r²SCAN predicts that DyZn₃ (#62) has a shear modulus of 44.7 GPa, a Young modulus of 113 GPa, a Poisson ratio of 0.27, a ρ of 8.34 g/cm3, a hydrostatic bulk modulus of 82.3 GPa and a universal anisotropy index A^U of 0.44.

r2SCAN+rVV10 predicts that C₈H₆ClN₃O (#2) has a shear modulus of 5.7 GPa, a Young modulus of 15.2 GPa, a Poisson ratio of 0.33, a ρ of 1.68 g/cm3, a hydrostatic bulk modulus of 13.6 GPa and a universal anisotropy index A^U of 6.1.

r²SCAN gives In₂AlF₉ (#150) a shear modulus of 39.6 GPa, a Young modulus of 97.7 GPa, a Poisson ratio of 0.23, a ρ of 3.85 g/cm3, a hydrostatic bulk modulus of 53.2 GPa and a universal anisotropy index A^U of 6.1.

r²SCAN predicts that SrRu2P2 (I4/mmm) has a shear modulus of 53.5 GPa, a Young modulus of 135 GPa, a Poisson ratio of 0.27, a ρ of 6.34 g/cm3, a hydrostatic bulk modulus of 83.2 GPa and a universal anisotropy index A^U of 2.2.

r²SCAN predicts that SrNiRhAs₂ (#129) has a shear modulus of 50.8 GPa, a Young modulus of 132 GPa, a Poisson ratio of 0.30, a ρ of 7.49 g/cm3, a hydrostatic bulk modulus of 111 GPa and a universal anisotropy index A^U of 0.27.

r2SCAN+U predicts that NiCoP2O7 (C2) has a shear modulus of 59.0 GPa, a Young modulus of 156 GPa, a Poisson ratio of 0.32, a ρ of 4.12 g/cm3, a hydrostatic bulk modulus of 144 GPa and a universal anisotropy index A^U of 1.4.

r²SCAN gives MgRu₂Ge₂ (#127) a shear modulus of 56.8 GPa, a Young modulus of 154 GPa, a Poisson ratio of 0.35, a ρ of 8.31 g/cm3, a hydrostatic bulk modulus of 176 GPa and a universal anisotropy index A^U of 2.5.

r²SCAN gives Sc₃ZrFe₈ (#160) a shear modulus of 76.1 GPa, a Young modulus of 192 GPa, a Poisson ratio of 0.26, a ρ of 6.36 g/cm3, a hydrostatic bulk modulus of 134 GPa and a universal anisotropy index A^U of 0.12.

r²SCAN predicts that La₂AgIn₂ (#12) has a shear modulus of 23.6 GPa, a Young modulus of 61.9 GPa, a Poisson ratio of 0.31, a ρ of 7.02 g/cm3, a hydrostatic bulk modulus of 53.4 GPa and a universal anisotropy index A^U of 0.25.

r2SCAN+U predicts that ZnVO₃ (#2) has a shear modulus of 25.7 GPa, a Young modulus of 66.8 GPa, a Poisson ratio of 0.30, a ρ of 3.99 g/cm3, a hydrostatic bulk modulus of 45.5 GPa and a universal anisotropy index A^U of 2.7.

r²SCAN predicts that MoSi2-type OsAl₂ has a shear modulus of 157 GPa, a Young modulus of 376 GPa, a Poisson ratio of 0.20, a ρ of 9.79 g/cm3, a hydrostatic bulk modulus of 206 GPa and a universal anisotropy index A^U of 0.33.

r²SCAN predicts that Pt2SnSb (P-6m2) has a shear modulus of 43.6 GPa, a Young modulus of 119 GPa, a Poisson ratio of 0.36, a ρ of 12.7 g/cm3, a hydrostatic bulk modulus of 143 GPa and a universal anisotropy index A^U of 0.63.